Computed values

compound & case & theory & remark & result \\
\hline
interstitial H near the interface of pseudomorphic Al0.25Ga0.75As on GaAs(001) & 7.0 Å into the GaAs from interface 2, bonded to 1 As + 1 Ga at charge +1, bonded to 1 Ga at charge -1 & TASK & one site in one model; a metastable level in HSE06; the same calculation in HSE06 missed its lab check & +1/0 CTL relative to the GaAs VBM 1.22 eV \\
near-interface As vacancy in HfO$_2$/GaAs(110) & interface 1 (HfO$_2$ on the upper (110) face of GaAs), 5.0 Å into GaAs, bonded to 4 Ga & r²SCAN & one site in one model; the same calculation in HSE06 missed its lab check & +1/-1 CTL relative to the GaAs VBM 0.53 eV \\